According to DFT (LDA), MnAu7 [C2/m, monoclinic] has a density of states within about 0.4 eV of the Fermi level of 0.341 states/eV per atom, a spin polarisation near the Fermi level of -15.15 % and a largest spin moment on one atom of 3.838 μB. At the DFT-r2SCAN level, Mg2PdIn [P4/mmm] shows a density of states within about 0.4 eV of the Fermi level of 0.317 states/eV per atom. At the r2SCAN+SOC level, Al4Zr2C5 [R-3m, rhombohedral] shows a density of states within about 0.4 eV of the Fermi level of 0.138 states/eV per atom. According to DFT (LDA), Ta at the vanadium position (Ta_V) in VFe4Au [F-43m, cubic] (1 in 4) (remark: doubtful) has a density of states within about 0.4 eV of the Fermi level of 0.828 states/eV per atom, a spin polarisation near the Fermi level of -10.31 %, a net spin moment of the cell of 23.32 μB and a largest spin moment on one atom of 1.683 μB. According to DFT-PBEsol, Hg at the Au position (Hg_Au) in YRhAuAg [Pmmm, orthorhombic] (1 in 8) (remark: doubtful) has a density of states within about 0.4 eV of the Fermi level of 0.297 states/eV per atom. According to BEEF-vdW, MoCrPt14 [P4/mmm, tetragonal] has a density of states within about 0.4 eV of the Fermi level of 1.134 states/eV per atom, a spin polarisation near the Fermi level of 15.15 % and a largest spin moment on one atom of 2.706 μB. At the DFT-HSE06 level, neutral Li at an interstitial site (Li_i) in Sc2FeS4 [I4_1/amd, tetragonal] (28-atom cell) shows a density of states within about 0.4 eV of the Fermi level of 0.003 states/eV per atom, a net spin moment of the cell of 15 μB and a largest spin moment on one atom of 3.450 μB. At the GAM level, a neutral Ir-site vacancy (V_Ir) in ScTiIrCo [F-43m, cubic] (32-atom cell) shows a density of states within about 0.4 eV of the Fermi level of 0.623 states/eV per atom, a spin polarisation near the Fermi level of 30.69 %, a net spin moment of the cell of 5.169 μB and a largest spin moment on one atom of 1.297 μB. According to DFT-HSE06, MnZnSnSe4 [Imma, orthorhombic] has a density of states within about 0.4 eV of the Fermi level of 0.093 states/eV per atom, a spin polarisation near the Fermi level of 51.13 % and a largest spin moment on one atom of 4.544 μB. According to HSE03, a neutral Sr vacancy in SrMgRh4 [F-43m] (24-atom cell) has a density of states within about 0.4 eV of the Fermi level of 0.563 states/eV per atom. At the DFT-HSE06 level, Ti2Ni2CuAl5 [P4/mbm, tetragonal] shows a density of states within about 0.4 eV of the Fermi level of 0.291 states/eV per atom. According to DFT (LDA), Ti2Ni2Sn [P42/mnm] has a density of states within about 0.4 eV of the Fermi level of 0.625 states/eV per atom. According to r2SCAN+SOC, ordered SrCu2As0.5Sb1.5 [P-4m2, tetragonal] has a density of states within about 0.4 eV of the Fermi level of 0.293 states/eV per atom. At the DFT-PBEsol level, Zn at the Si position (Zn_Si) in ε-FeSi-type nickel monosilicide (1 in 16) (remark: doubtful: the average over energy may be far from the value at the Fermi level itself, and can even change the other way) shows a density of states within about 0.4 eV of the Fermi level of 0.327 states/eV per atom. At the HSEsol level, Ag8CuSn2 [C2/m] shows a density of states within about 0.4 eV of the Fermi level of 0.234 states/eV per atom. At the BEEF-vdW level, P at the O position (P_O) (site 1 of 2) in Cu4O3 [I4_1/amd, tetragonal] (1 in 12) shows a density of states within about 0.4 eV of the Fermi level of 0.338 states/eV per atom, a spin polarisation near the Fermi level of -2.91 %, a net spin moment of the cell of 2.673 μB and a largest spin moment on one atom of 0.375 μB. According to r2SCAN+rVV10, a neutral In-site vacancy (V_In) in InCrFBr2 [P4/mmm, tetragonal] (30-atom cell) has a density of states within about 0.4 eV of the Fermi level of 0.115 states/eV per atom, a spin polarisation near the Fermi level of 98.90 %, a net spin moment of the cell of 23 μB and a largest spin moment on one atom of 3.203 μB. At the HSE06+D3(BJ) level, a neutral Se-site vacancy (V_Se) (site 5 of 5) in TaSn4Se10 [P-3m1, trigonal] (45-atom cell) (remark: doubtful: the cells may differ in a second way, such as a distortion that only some of them made, so their differences needn't come from the stated change) shows a density of states within about 0.4 eV of the Fermi level of 0.086 states/eV per atom. At the DFT-PBEsol level, S at the O position (S_O) in tetragonal nickel rhodite (1 in 16) shows a density of states within about 0.4 eV of the Fermi level of 0.620 states/eV per atom, a spin polarisation near the Fermi level of -55.12 %, a net spin moment of the cell of 7.974 μB and a largest spin moment on one atom of 1.302 μB. According to vdW-DF-cx, Nb3Rh [Pm-3n, cubic] has a density of states within about 0.4 eV of the Fermi level of 0.920 states/eV per atom. According to DFT-r2SCAN, Fe at the Co position (Fe_Co) (site 1 of 3) in Co3Pt3Cu [R3m, rhombohedral] (16.7% Fe) has a density of states within about 0.4 eV of the Fermi level of 0.834 states/eV per atom, a spin polarisation near the Fermi level of -60.37 %, a net spin moment of the cell of 14.9 μB and a largest spin moment on one atom of 3.147 μB. According to PBEsol+D3(BJ), Ga substituting for Zn in Ca2MgZn3 [R-3m] (1 in 12) has a density of states within about 0.4 eV of the Fermi level of 0.579 states/eV per atom. According to BEEF-vdW, Ca2Cu3ZnGe4 [P-4m2, tetragonal] has a density of states within about 0.4 eV of the Fermi level of 0.327 states/eV per atom. At the GAM level, Zn at the Al position (Zn_Al) (12-fold site) in Pd5Al6 [C2/m, monoclinic] (1 in 30) shows a density of states within about 0.4 eV of the Fermi level of 0.337 states/eV per atom.